Computed values

[GGA-PBEsol] GaInCdO4 (R3m), lattice fixed to that of CdInAlO4 (remark: doubtful): hole effective mass (harmonic mean over directions) = 1.050 m_e
[GGA-PBE] Ga3Fe14Y2C2 (C2/m): net magnetization = 1.22 μB/atom